Calculated properties

Within r2SCAN+rVV10, a Cl adatom on Al(110) (remark: this method missed its lab check on barriers) is found to have a ΔE_hop, easy direction of 0.140 eV and a hopping diffusion barrier E_hop along the next-easiest direction after the easiest of 0.413 eV.